Calculated properties

tetragonal Sc5GaAl2 (I4/mcm, #140) by DFT (r2SCAN) → 3d orbital population per Sc atom (occupied states) 1.8, occupied Sc 3d band centre relative to E_F -1.18 eV, 4s orbital population per Ga atom (occupied states) 1.3, occupied Ga 4s band centre relative to E_F -6.15 eV, 4p orbital population per Ga atom (occupied states) 2.8, occupied Ga 4p band centre relative to E_F -1.64 eV
orthorhombic La3Rh4In4 (Immm, #71) by DFT (r2SCAN) → 5d orbital population per La atom (occupied states) 2.0, occupied La 5d band centre relative to E_F -2.34 eV, 4f orbital population per La atom (occupied states) 0.2, occupied La 4f band centre relative to E_F -1.51 eV, 4d orbital population per Rh atom (occupied states) 8.5, occupied Rh 4d band centre relative to E_F -2.04 eV
TiSnSe2 (P63/mmc) by DFT (r2SCAN) → 3d orbital population per Ti atom (occupied states) 2.8, occupied Ti 3d band centre relative to E_F -2.36 eV, 5s orbital population per Sn atom (occupied states) 1.8, occupied Sn 5s band centre relative to E_F -6.52 eV, 5p orbital population per Sn atom (occupied states) 2.1, 4p orbital population per Se atom (occupied states) 4.5
TeOF2 (Pnna) by r²SCAN+rVV10 → 5s orbital population per Te atom (occupied states) 1.5, normalized first moment of the occupied Te 5s projected density of states about the VBM -7.95 eV, 5p orbital population per Te atom (occupied states) 1.6, normalized first moment of the occupied Te 5p projected density of states about the VBM -4.78 eV, 2p orbital population per O atom (occupied states) 5.0, normalized first moment of the occupied O 2p projected density of states about the VBM -3.16 eV
rhombohedral PbSb2Te4 (R-3m, #166) by r²SCAN+rVV10 → 5s orbital population per Te atom (occupied states) 1.8, normalized first moment of the occupied Te 5s projected density of states about the VBM -11.23 eV, 5p orbital population per Te atom (occupied states) 4.3, normalized first moment of the occupied Te 5p projected density of states about the VBM -2.70 eV
Mn2Rh2O7 (Fd-3m) by r²SCAN+U → 3d orbital population per Mn atom (occupied states) 5.0, occupied Mn 3d band centre relative to E_F -3.30 eV, 4d orbital population per Rh atom (occupied states) 6.8, occupied Rh 4d band centre relative to E_F -3.50 eV, 2p orbital population per O atom (occupied states) 4.9, occupied O 2p band centre relative to E_F -3.76 eV
BaRhSn5 (P4/mmm) by DFT (r2SCAN) → 5p orbital population per Ba atom (occupied states) 5.9, occupied Ba 5p band centre relative to E_F -13.70 eV, 4d orbital population per Rh atom (occupied states) 8.5, occupied Rh 4d band centre relative to E_F -2.70 eV, 5s orbital population per Sn atom (occupied states) 1.6, occupied Sn 5s band centre relative to E_F -7.08 eV
monoclinic CoTi2Te4 (C2/m, #12) by DFT (r2SCAN) → 3d orbital population per Co atom (occupied states) 7.9, occupied Co 3d band centre relative to E_F -1.83 eV, 3d orbital population per Ti atom (occupied states) 2.9, occupied Ti 3d band centre relative to E_F -2.09 eV, 5s orbital population per Te atom (occupied states) 1.8, occupied Te 5s band centre relative to E_F -11.62 eV
LaY2Mg3Pt3 (Amm2) by DFT (r2SCAN) → 5d orbital population per La atom (occupied states) 2.5, occupied La 5d band centre relative to E_F -2.49 eV, 4f orbital population per La atom (occupied states) 0.2, occupied La 4f band centre relative to E_F -2.08 eV, 4d orbital population per Y atom (occupied states) 2.1, occupied Y 4d band centre relative to E_F -2.45 eV
tetragonal Zn3Al5 (P4/mmm, #123) by DFT (r2SCAN) → 3d orbital population per Zn atom (occupied states) 10, occupied Zn 3d band centre relative to E_F -7.98 eV, 3p orbital population per Al atom (occupied states) 2.2, occupied Al 3p band centre relative to E_F -4.57 eV
monoclinic Ta4MoSe10 (Cm, #8) by r²SCAN+rVV10 → 5d orbital population per Ta atom (occupied states) 3.9, 4d orbital population per Mo atom (occupied states) 5.2, occupied Mo 4d band centre relative to E_F -2.50 eV, 4p orbital population per Se atom (occupied states) 4.3, occupied Se 4p band centre relative to E_F -3.17 eV
orthorhombic LaTiNbO6 (Pna21, #33) by DFT (r2SCAN) → 5d orbital population per La atom (occupied states) 1.1, normalized first moment of the occupied La 5d projected density of states about the VBM -2.59 eV, 4f orbital population per La atom (occupied states) 0.2, normalized first moment of the occupied La 4f projected density of states about the VBM -1.54 eV, 3d orbital population per Ti atom (occupied states) 1.9, normalized first moment of the occupied Ti 3d projected density of states about the VBM -2.80 eV